Simulation summary

- Sr3YPd8 (No. 8), Va_Pd^0 defect (site 1 of 4), 36-atom supercell, elemental reference states: HSE06 (remark: doubtful: it includes the strain energy of another functional's geometry) E_f 1.97 eV
- GeSi3 (No. 115), Va_Ge^0 defect (site 1 of 2), 48-atom supercell, Si-rich conditions: LAK (remark: doubtful: it includes the strain energy of another functional's geometry) E_f 3.20 eV
- Hf5Ta2C7 (No. 12), Va_C^0 defect (site 4 of 4), 42-atom supercell, elemental reference states: GAM (remark: doubtful: it includes the strain energy of another functional's geometry) E_f -0.24 eV
- IrPt2CuAl8 (No. 21), Va_Pt^0 defect (next to 8 Al and 2 Ir), 36-atom supercell, elemental reference states: PBEsol E_f 2.09 eV
- VMoPt14 (No. 123), Va_Pt^0 defect (site 1 of 5), 32-atom supercell, elemental reference states: r²SCAN E_f 0.94 eV
- V2TiMoS8 (Pmm2), neutral S vacancy (next to 2 Ti and 1 V), 24-atom cell, from the pure elements: HSE06+D3(BJ) (remark: doubtful: it includes the strain energy of another functional's geometry) E_f 1.82 eV
- Ag4Cu (No. 139), Cu_Ag^0 defect (next to 8 Ag and 4 Cu), 25-atom supercell, Cu-rich conditions: rev-vdW-DF2 (remark: doubtful: it includes the strain energy of another functional's geometry) E_f 0.24 eV
- Sc3PtGa2Al3 (No. 189), Al_i^0 defect, 27-atom supercell, elemental reference states: PBEsol E_f 3.73 eV
- Ga6P4AsSb (No. 6), Va_P^0 defect (site 2 of 4), 24-atom supercell, elemental reference states: LDA E_f 2.82 eV
- Ti2TaRu6Al3 (No. 164), Va_Ru^0 defect (next to 4 Al and 4 Ti), 36-atom supercell, elemental reference states: r2SCAN-L (remark: doubtful: it includes the strain energy of another functional's geometry) E_f 2.35 eV
- Na2NiSnO4 (No. 10), Na_Ni^0 defect, 32-atom supercell, elemental reference states: PBEsol E_f -1.50 eV
- rubidium hexatitanate (No. 12), Va_Ti^0 defect (site 2 of 3), 42-atom supercell, elemental reference states: r2SCAN+D3(BJ) E_f 15.66 eV
- InAl3PAs3 (P3m1), neutral H interstitial, 48-atom cell, from the pure elements: PBEsol E_f 1.78 eV
- Cd3Zn2S3Te2 (No. 119), Va_Cd^0 defect (next to 4 S), 30-atom supercell, elemental reference states: PBEsol E_f 3.23 eV
- Fe14CoNi (No. 65), Co_Fe^0 defect (site 1 of 6), 32-atom supercell, elemental reference states: PBEsol E_f -0.10 eV
- GaAl3N4 (I-42m), neutral Al vacancy (site 1 of 2), 40-atom cell, from the pure elements: PBEsol E_f 9.47 eV